* tetragonal LaTaN₂S (P4mm): r²SCAN effective mass of electrons 0.49 m_0
* cubic Ba₂TiPtO₆ (Fm-3m): PBEsol (remark: doubtful) effective mass of electrons 0.40 m_0
* monoclinic Bi₄Se₄I₃Br (Cm): HSE06+D3(BJ) effective mass of electrons 0.24 m_0
* monoclinic HgIn₂PbCl₄ (C2/m): PBEsol effective mass of electrons 0.36 m_0
* tetragonal Ga₃BN₂P₂ (P-4m2): r²SCAN effective mass of electrons 0.19 m_0
* tetragonal Cd₂GeSiN₄ (I-4): TASK effective mass of electrons 0.24 m_0
* wolframite-type MgMoO₄ (P2/c): LDA effective mass of electrons 1.82 m_0
* orthorhombic GaAl₂NP₂ (Imm2): PBEsol effective mass of electrons 0.16 m_0
* monoclinic MgZn₄Te₂Se₃ (Cm): r²SCAN effective mass of electrons 0.14 m_0
* monoclinic SrNb₂O₆ (C2/m): PBEsol effective mass of electrons 1.09 m_0
* rhombohedral ScAlO₃ (R3c): r²SCAN (remark: doubtful) effective mass of electrons 4.46 m_0
* Al3PAsSb (Cm): SOGGA (remark: doubtful) effective mass of electrons 0.32 m_0
* orthorhombic La₃LuS₄F₄ (Imm2): r²SCAN effective mass of electrons 0.48 m_0
* HgMg5S4Te2 (R3): v2-sregTM effective mass of electrons 0.27 m_0
* NbOsSb (F-43m): r²SCAN effective mass of electrons 0.30 m_0
* triclinic Zn₄AlGa₃P₄O₄ (P1): PBEsol effective mass of electrons 0.16 m_0